Computed values

Crystal	Space group	System	Method	Remark	Result
USbAsO$_{6}$	Cm	2D sheet, thickness 1 layer	HISS	doubtful	electron affinity χ 2.76 eV
orthorhombic WTiMo₂S₈	Pmm2	Sb_Mo center (site 2 of 2), 1/4 substitution	r²SCAN+D3(BJ)	-	average DOS within approximately ±0.4 eV of the Fermi level 0.251 states/eV per atom
SrRh$_{2}$Sn$_{2}$	P4/nmm	(100)-oriented surface, film 9.0 angstroms in thickness	optPBE-vdW	-	calculated energy gap 0.00 eV
K$_{2}$TeBr$_{4}$I$_{2}$	C2/m	neutral antisite I on the Te sublattice (I$_{Te}$), supercell of 36 atoms	PBEsol+D3(BJ)	doubtful	calculated width of the largest electronic gap close to E$_{F}$ 0.504 eV
MgAuIn	F$\bar{4}$3m	(110)-oriented surface, film 11.4 angstroms in thickness	MACE-MPA-0 (machine-learned potential)	-	surface energy per unit area 0.60 J/m^2
HfZrMoN$_{3}$	P6$_{3}$mc	neutral N vacancy (V$_{N}$) (next to 3 Hf and 3 Zr), 48-site supercell, all Δμ = 0 relative to the elemental phases	DFT-PBEsol	-	energy of formation 3.81 eV
BaCa$_{2}$Mg	P4/mmm	(110)-oriented surface, film 11.1 angstroms in thickness	DFT-r2SCAN	-	workfunction 2.61 eV
Pt2Ni5Ga2	C2/m	(110) surface, 10.1 Å film	DFT-PBEsol	-	surface energy per unit area 2.32 J/m^2
Zr6RhSn	Pm-3	neutral Rh vacancy, 32-atom cell	rVV10	-	average DOS within approximately ±0.4 eV of the Fermi level 1.133 states/eV per atom
Pd$_{4}$Ni$_{2}$Ge$_{2}$Si	Amm2	(010)-oriented surface, film 21.7 angstroms in thickness	DFT-HSE06	-	average DOS within approximately ±0.2 eV of the Fermi level 0.195 states/eV per atom
SrMn$_{2}$F$_{6}$	P$\bar{3}$1m	-	DFT-PBEsol	without LO-TO splitting	ω$_{max}$(Γ) 414 cm-1
InSbSe$_{3}$	Cmc2$_{1}$	-	PET-MAD-S 1.6+D3(BJ) (machine-learned potential)	without LO-TO splitting	ω$_{max}$(Γ) 229 cm-1
ordered Hf$_{0.4}$Zr$_{0.6}$S$_{1.4}$Se$_{0.6}$	-	vanadium atom occupying a Hf lattice site (next to 2 S and 4 Se) in a sheet, sublattice concentration 1/4	vdW-DF-C09	doubtful: it includes the strain energy of another functional's geometry	substitution energy 2.67 eV
Ni$_{2}$AgSi	P4/mmm	(110)-oriented surface, film 5.8 angstroms in thickness	DFT (LDA)	-	average DOS within approximately ±0.2 eV of the Fermi level 0.536 states/eV per atom
Ag2AuGaF6	C2/m	neutral Cu interstitial, 30-atom cell	CAM-B3LYP	-	calculated width of the largest electronic gap close to E$_{F}$ 4.122 eV; calculated occupied-unoccupied gap 4.122 eV; net μ$_{spin}$ per cell 1 μ_B; maximum site-projected spin moment 0.470 μ_B
PoSe3	Im-3m	(001) surface, 8.8 Å film	DFT-PBEsol	-	average DOS within approximately ±0.2 eV of the Fermi level 0.702 states/eV per atom
IrGe₄	No. 152	bismuth dopant on an iridium site, substitution level 1/6	DFT-r2SCAN	-	substitution energy 4.08 eV
BaBiS$_{2}$F	P4/nmm	(100)-oriented surface, film 4.2 angstroms in thickness	DFT-r2SCAN	-	electron affinity χ 4.23 eV
Si$_{5}$C$_{7}$	Pm	neutral C vacancy (V$_{C}$) (site 5 of 7), Si-rich environment, 24 atoms per supercell	DFT-r2SCAN	-	energy of formation 1.98 eV
La$_{4}$FeOsRh$_{2}$Si$_{8}$	Cm	-	MS1	-	average DOS within approximately ±0.4 eV of the Fermi level 0.367 states/eV per atom
La$_{2}$Pt$_{6}$Zn	P$\bar{3}$m1	-	PET-MAD-S 1.6 (machine-learned potential)	without LO-TO splitting	ω$_{max}$(Γ) 247 cm-1
Pt$_{3}$Cu$_{2}$	R$\bar{3}$m	(10$\bar{1}$1)-oriented surface, film 9.4 angstroms in thickness	N12	-	workfunction 4.90 eV
MgZnSe2	Pna21	-	DFT-PBEsol	-	transverse wave speed c$_{T}$ in a polycrystalline solid 2.142 km s⁻¹; elastic-constant Debye temperature T$_{D}$ 247.5 K
Sn5S2Se8	C2/m	sheet, 1 layer	HSE06+D3	-	average nearest-neighbor distance ⟨d$_{NN}$⟩ 2.648 Å; height difference Δz between the highest and lowest atoms 3.250 Å; a-axis length 3.781 Å; lattice parameter b 32.68 Å